{"compound": "YLuRu4Ge2Si2", "space_group": "Amm2", "method": "HSE06", "DOS within ~0.4 eV of E_F [states/eV per atom]": 0.339, "max. Γ phonon freq. (computed cell) [1/cm]": 406.4}
{"compound": "Zr2S", "space_group": "P-3m1", "method": "PBEsol", "DOS within ~0.4 eV of E_F [states/eV per atom]": 0.569}
{"compound": "Li2HfIn3", "space_group": "P4/mmm", "method": "LDA", "DOS within ~0.4 eV of E_F [states/eV per atom]": 0.369}
{"compound": "Nb5W", "space_group": "Cmmm", "method": "r²SCAN", "DOS within ~0.4 eV of E_F [states/eV per atom]": 1.181}
{"compound": "ordered Ba0.5Sr0.5MgSi0.25Ge0.75", "space_group": "I4mm", "method": "PBEsol", "DOS within ~0.4 eV of E_F [states/eV per atom]": 0.161, "isotropic shear modulus μ (Hill approximation) [GPa]": 27.77, "VRH Young's modulus [GPa]": 67.53, "max. Γ phonon freq. (computed cell) [1/cm]": 280.8, "excess enthalpy over a mechanical mixture of P4mm BaSrMg2Si2 and P4mm BaSrMg2Ge2 [meV per atom]": -0.450, "Hill-averaged Poisson ratio": 0.216}
{"compound": "Sc6N3S2O", "space_group": "C2/m", "method": "HSE06", "DOS within ~0.4 eV of E_F [states/eV per atom]": 0.245}
{"compound": "Nb2W", "space_group": "P-3m1", "method": "HISS", "DOS within ~0.4 eV of E_F [states/eV per atom]": 0.745, "max. Γ phonon freq. (computed cell) [1/cm]": 264.1}
{"compound": "Cu4Ni2Sn3Sb3", "space_group": "R32", "method": "TM", "remark": "doubtful: the cell isn't fully relaxed", "DOS within ~0.4 eV of E_F [states/eV per atom]": 0.390, "excess enthalpy over a mechanical mixture of P-6m2 Ni2SnSb and P-6m2 Cu2SnSb [meV per atom]": -0.449}
{"compound": "In3Al3As2N3Sb", "space_group": "Cm", "method": "r²SCAN-L", "DOS within ~0.4 eV of E_F [states/eV per atom]": 0.101}
{"compound": "TaN", "space_group": "Pm-3m", "method": "r²SCAN", "DOS within ~0.4 eV of E_F [states/eV per atom]": 0.634, "max. Γ phonon freq. (computed cell) [1/cm]": 642.6}
{"compound": "ScTiP", "space_group": "P4/nmm", "method": "r²SCAN+SOC", "DOS within ~0.4 eV of E_F [states/eV per atom]": 0.744}
{"compound": "SrMgAg2Si2", "space_group": "C2/m", "method": "TM", "DOS within ~0.4 eV of E_F [states/eV per atom]": 0.404}
{"compound": "AgSn2Sb3", "space_group": "Cc", "method": "PBEsol", "DOS within ~0.4 eV of E_F [states/eV per atom]": 0.171}
{"compound": "AlNb2W3", "space_group": "P2/m", "method": "HSE06", "DOS within ~0.4 eV of E_F [states/eV per atom]": 0.516, "max. Γ phonon freq. (computed cell) [1/cm]": 339.6}
{"compound": "HfZrNbN3", "space_group": "P63mc", "method": "OFR2", "DOS within ~0.4 eV of E_F [states/eV per atom]": 0.237}
{"compound": "ordered Mg0.75Cd0.25PtIn", "space_group": "P-43m", "method": "HISS", "DOS within ~0.4 eV of E_F [states/eV per atom]": 0.361, "excess enthalpy over a mechanical mixture of F-43m MgPtIn and F-43m CdPtIn [meV per atom]": -1.794}
{"compound": "TaW2Nb", "space_group": "Immm", "method": "r²SCAN", "DOS within ~0.4 eV of E_F [states/eV per atom]": 0.737, "max. Γ phonon freq. (computed cell) [1/cm]": 255.9}
{"compound": "NbC", "space_group": "P-62m", "method": "rSCAN", "DOS within ~0.4 eV of E_F [states/eV per atom]": 0.586}
{"compound": "NbNi2", "space_group": "Fmmm", "method": "SG4", "DOS within ~0.4 eV of E_F [states/eV per atom]": 0.619}
{"compound": "ScNi4In", "space_group": "Cmmm", "method": "r²SCAN", "DOS within ~0.4 eV of E_F [states/eV per atom]": 0.789, "max. Γ phonon freq. (computed cell) [1/cm]": 347.0}
{"compound": "ordered Hf1.5Zr0.25Ti0.25Rh", "space_group": "I4mm", "method": "HSE06", "DOS within ~0.4 eV of E_F [states/eV per atom]": 0.534}
{"compound": "ordered TiTa0.5Nb0.5Cu4", "space_group": "C2/m", "method": "HISS", "DOS within ~0.4 eV of E_F [states/eV per atom]": 0.309, "excess enthalpy over a mechanical mixture of Immm TiNbCu4 and Immm TiTaCu4 [meV per atom]": 0.335}
{"compound": "ordered Hf3Te1.5Se0.5", "space_group": "Amm2", "method": "r²SCAN+rVV10", "DOS within ~0.4 eV of E_F [states/eV per atom]": 0.434}
{"compound": "ZrVGe", "space_group": "P4/nmm", "method": "HSE06", "DOS within ~0.4 eV of E_F [states/eV per atom]": 0.340, "max. Γ phonon freq. (computed cell) [1/cm]": 319.8}
{"compound": "Zr2TiCo6Sn3", "space_group": "Immm", "method": "BEEF-vdW", "DOS within ~0.4 eV of E_F [states/eV per atom]": 0.386, "spin polarization ratio near the Fermi energy [%]": 30.78, "maximum spin magnetic moment on a single atom [μB]": 1.097, "excess enthalpy over a mechanical mixture of Fm-3m ZrCo2Sn and Fm-3m TiCo2Sn [meV per atom]": 6.906}
{"compound": "Sr4MnPdO6", "space_group": "C2/m", "method": "LDA", "DOS within ~0.4 eV of E_F [states/eV per atom]": 0.176, "spin polarization ratio near the Fermi energy [%]": -26.99, "maximum spin magnetic moment on a single atom [μB]": 3.213}
{"compound": "Cu2SiTe2S", "space_group": "Cm", "method": "WC", "DOS within ~0.4 eV of E_F [states/eV per atom]": 0.290}
{"compound": "NiCu4", "space_group": "I4/m", "method": "r²SCAN+rVV10", "DOS within ~0.4 eV of E_F [states/eV per atom]": 0.499}
{"compound": "ordered Hf0.2Ti0.8S0.8Se1.2", "space_group": "P3m1", "system": "uniaxial strain ε = -2.4% along [1-100]", "method": "HISS+SOC", "DOS within ~0.4 eV of E_F [states/eV per atom]": 0.132}
{"compound": "MgCd2TeSe2", "space_group": "C2/m", "method": "r²SCAN", "DOS within ~0.4 eV of E_F [states/eV per atom]": 0.096, "max. Γ phonon freq. (computed cell) [1/cm]": 231.1}
{"compound": "Nb4Pd", "space_group": "Fmmm", "method": "r²SCAN", "DOS within ~0.4 eV of E_F [states/eV per atom]": 0.993}
{"compound": "CdGe2Sn3Se6", "space_group": "C2/m", "method": "PBEsol", "DOS within ~0.4 eV of E_F [states/eV per atom]": 0.177, "max. Γ phonon freq. (computed cell) [1/cm]": 155.0}